First-principles data

| crystal | symmetry | method | calculated minimum direct energy gap [eV] | largest local magnetic moment (spin contribution) [μB] |
|---|---|---|---|---|
| ordered MnHf0.5Ti0.5O3 | R3 | HSE06 hybrid DFT | 2.757 | 4.462 |